formula; symmetry; case; method; remark; result
antimonselite (antimony selenide); -; Si_Sb, site 4c at 0.36 0.25 0.96; HSE06; -; "(+/−) thermodynamic transition level above the valence band edge 1.08 eV; (+/−) thermodynamic transition level below the conduction band edge 0.36 eV"
beta-Cs2I4O11; -; Cs_i, in equilibrium with the phases into which the crystal would decompose; r²SCAN with HSE06 band edges; further charges may be stable; defect formation energy E^f for a mid-gap Fermi level 2.78 eV
Ba2LaTaO6; C2/m, no. 12; N_O, site 8j at 0.04 0.27 0.31, in the growth that favours it most; r²SCAN with HSE06 band edges; further charges may be stable; defect formation energy E^f for a mid-gap Fermi level 1.64 eV
CdxSr1−xS (x = 0.979); P63mc, no. 186; random substitutional alloy; r²SCAN+rVV10; -; formation energy per atom -0.8 eV atom⁻¹